pristine W(110), one impact of a neutral 25 eV Kr atom, projectile launched perpendicular to the surface, aimed to miss top-layer tungsten by 0.87 Å and tungsten 2.1 Å deep by 0.84 Å, 0 K substrate, depths taken from the highest host atom, negative above it | r2SCAN molecular dynamics (remark: one trajectory, not a mean) | potential energy change ΔV at 53.3 fs along the trajectory: 8.15 eV | potential energy change ΔV at 70.4 fs along the trajectory: 10.73 eV | potential energy change ΔV at 101.2 fs along the trajectory: 9.16 eV | potential energy change ΔV at 115.5 fs along the trajectory: 10.27 eV | potential energy change ΔV at 129.7 fs along the trajectory: 10.05 eV | potential energy change ΔV at 158.1 fs along the trajectory: 10.98 eV
gas-phase reaction Si(OCH3)3(CH2CH2CH3) + Si(OH)(OSiH3)3 → Si(OH)(OCH3)2(CH2CH2CH3) + Si(OCH3)(OSiH3)3, second reactant: a molecular model of a lone silanol; surface modeled: silica | ωB97X-D3(BJ) | S(TS) − ΣS(isolated starting reactants) at 298 K and 1 bar for step 1 of 2 on the singlet path: -283.0 J/(mol K) | ΔE_ZPE (separated reactants → transition state of singlet step 1 of 2): 14.9 kJ/mol
Ru in place of one Ti atom 4.5 Å below the Si-terminated C49-TiSi2(021) surface, axes a < c < b | rev-vdW-DF2 (remark: the real surface would probably be partly covered by its own adatoms) | h_Ru above the clean-surface top atomic plane: -4.46 angstrom | off-center displacement of Ru: 0.20 angstrom | distance between Ru and the closest Si atom: 2.50 angstrom | net charge on ruthenium (Bader partitioning): -0.65 e | largest atomic displacement in the host lattice: 0.11 angstrom
orthorhombic IrSi (iridium monosilicide) [Pnma], La replacing Si (La_Si), Δμi ≤ 0 and vacancy E_f ≥ 0 as the only bounds on the rich limits, no limits from other compounds | RPBE on r2SCAN geometries (remark: not checked against measurements; may not be converged with the cell's size) | La impurity formation energy in the Ir-rich limit, referenced to bulk La: 1.54 eV | La impurity formation energy in the Si-rich limit, referenced to bulk La: 2.86 eV